Calculated properties

According to RPBE//rev-vdW-DF2, the elementary step HCOOH* → HCOO* + H* on I-covered Mo(110) with 5.3 preadsorbed I atoms per nm² (surface cell area 1.12 nm²) (remark: the layer rearranges into a higher form than its reference, and a lower one may exist; any barrier to entering the layer is left out; the top lies below the separated reactants or products) has an energy of the transition state relative to the gas-phase reactant of 0.45 eV.